Computed values

According to SCAN+rVV10, the (110) surface of SnPtO4 (I4_1md, no. 109) (11.6 Å thick film) has a calculated band gap of 0.62 eV.
According to HSE06, a film with its surfaces parallel to the (100) planes of Hf4Se (approximately 8 Å thick, with Zr on the outermost Hf sites) has a calculated band gap of 0.00 eV.